First-principles data

We ran r2SCAN+rVV10 on CdZn2TeSe2 [Cc, #9] and found that its formation enthalpy is -0.67 eV per atom.
We ran r2SCAN meta-GGA on Rh2Si3Bi [P21/m] and found that its formation enthalpy is -0.47 eV per atom.
We ran r2SCAN+rVV10 on CuPtS2 (copper platinum sulfide) [Pnnm, #58] and found that its formation enthalpy is -0.34 eV per atom.
We ran r2SCAN+rVV10 on LaTiSbS6 [Cmc21, #36] and found that its formation enthalpy is -1.20 eV per atom.
We ran r2SCAN+D4 on W26S53 (tungsten sulfide) [P1, #1] and found that its formation enthalpy is -0.88 eV per atom.
We ran r2SCAN meta-GGA on MoAl4C3 (molybdenum aluminum carbide) [P-3m1, #164] and found that its formation enthalpy is -0.14 eV per atom.
When AgSn2As3 (silver tin arsenide) [Cc, #9] is calculated with r2SCAN+rVV10, the formation enthalpy is -0.03 eV per atom.
When ZnMoO4 (zinc molybdenum oxide) [I-4, #82] is calculated with r2SCAN meta-GGA, the formation enthalpy is -1.94 eV per atom. In experiments on ZnMoO4 (P-1), the formation enthalpy is -1139.7 kJ/mol, or -1.9687 eV/atom.
We ran r2SCAN meta-GGA on the V-Mn-Zn compound V5Mn2Zn3 [Pm, #6] and found that its formation enthalpy is -0.09 eV per atom.
When In2SnO5 [P21/m] is calculated with r2SCAN+rVV10, the formation enthalpy is -1.78 eV per atom.
When Mn6Ga2Ge (manganese gallium germanide) [C2/m, #12] is calculated with r2SCAN meta-GGA, the formation enthalpy is -0.17 eV per atom.
We ran r2SCAN+U on Ca4Cu3TiO9 [Ima2] and found that its formation enthalpy is -2.42 eV per atom.
When Cd3SeS2 [Cc] is calculated with r2SCAN+rVV10, the formation enthalpy is -0.76 eV per atom.
When Li2Ti2VN5 (lithium titanium vanadium nitride) [C2, #5] is calculated with r2SCAN meta-GGA, the formation enthalpy is -1.34 eV per atom.
We ran r2SCAN+U on SrCoO2F [P4/nmm, #129] and found that its formation enthalpy is -2.47 eV per atom.
We ran r2SCAN meta-GGA on ScTa6Ge (scandium tantalum germanide) [Pmma, #51] and found that its formation enthalpy is -0.22 eV per atom.
When MnTe [P-3m1] is calculated with r2SCAN+rVV10, the formation enthalpy is -0.54 eV per atom. Measurements on MnTe (P63/mmc) find a formation enthalpy of -26.6 kcal/mol (298 K, calorimetry).
We ran r2SCAN+U on Mo19O48 (molybdenum oxide) [P1, #1] and found that its formation enthalpy is -1.92 eV per atom.
When the Mn-Pd-Pt compound Mn4Pd3Pt [I4/mmm, #139] is calculated with r2SCAN meta-GGA, the formation enthalpy is -0.61 eV per atom.
We ran r2SCAN+rVV10 on stannite Cu2HgSiTe4 and found that its formation enthalpy is -0.13 eV per atom.
When Al2O2(CO3) [P-1, #2] is calculated with HSE06+D3, the formation enthalpy is -2.47 eV per atom.
We ran r2SCAN meta-GGA on CaZnHf2N4 [Pm] and found that its formation enthalpy is -1.42 eV per atom.
When CoGaSn2Sb3 (cobalt gallium tin antimonide) [P-1, #2] is calculated with r2SCAN+rVV10, the formation enthalpy is -0.04 eV per atom.
We ran r2SCAN meta-GGA on Y3O4 [C2/m] and found that its formation enthalpy is -3.62 eV per atom.
When Rb3IrO4 [I4/mmm] is calculated with r2SCAN meta-GGA, the formation enthalpy is -1.36 eV per atom.
When SrMnO2(SO4) [P-1, #2] is calculated with r2SCAN+U, the formation enthalpy is -2.21 eV per atom.
When CaNi3Se4 (calcium nickel selenide) [Imm2, #44] is calculated with r2SCAN meta-GGA, the formation enthalpy is -0.79 eV per atom.
When SrGaO (strontium gallium oxide) [P21/m, #11] is calculated with r2SCAN meta-GGA, the formation enthalpy is -1.93 eV per atom.
When α-NbO2 [I41/a] is calculated with r2SCANh, the formation enthalpy is -2.81 eV per atom. In experiments on it, the formation enthalpy is -190.4 kcal/mol (deformed rutile, 298.15 K, third-law analysis of data at 1673-1823 K, H2 reduction equilibrium).
When pyrochlore Sc2Si2O7 is calculated with r2SCAN meta-GGA, the formation enthalpy is -3.37 eV per atom.
We ran r2SCAN+rVV10 on CuSn2Bi3 [P3] and found that its formation enthalpy is 0.04 eV per atom.
We ran r2SCAN+rVV10 on V2MoSe6 (vanadium molybdenum selenide) [P63/mmc, #194] and found that its formation enthalpy is -0.81 eV per atom.